DFT results

At the DFT (PBE) level, ScPb2NbO6 (space group Pmm2) (remark: doubtful: it includes the strain energy of another functional's geometry) shows a formation enthalpy of -2.29 eV atom⁻¹.
At the DFT-LDA level, SrAsNO2 (space group P4/mmm) shows a formation enthalpy of -1.60 eV atom⁻¹.
According to DFT (PBE), Ba2PTaO6 (space group Fm-3m) has a volume per atom of 14.0 Å^3/atom.
At the DFT (PBEsol) level, Ba2SrTi3O9 (space group Cmmm) (under 20 GPa) (remark: doubtful) shows a directionally averaged hole effective mass (harmonic mean) of 1.072 m_e.
According to SevenNet-0 (machine-learned potential), InGaO3 (space group R-3) (+1.6% uniaxial strain along [0001], other dimensions held) has an energy difference ΔE with respect to the unstrained lattice of 2.211 meV/atom and a uniaxial tensile stress (negative in compression) of 3.801 GPa.
According to EAM (force field), CoFe2Ni (space group P4/mmm) has a volume per atom of 11.4 Å^3/atom.
At the DFT-LDA level, ordered Ge0.5Si0.5O2 (space group Cmmm) (ε_[010] = +3%, uniaxial) shows an energy difference ΔE with respect to the unstrained lattice of 10.89 meV/atom and a uniaxial tensile stress (negative in compression) of 13.89 GPa.
According to DFT-LDA, α-gallium oxide (space group R-3c) has a theoretical lowest direct bandgap of 2.430 eV. In experiments on Ga2O3 (R-3c), the smallest direct gap is 5.3 eV (α (corundum)).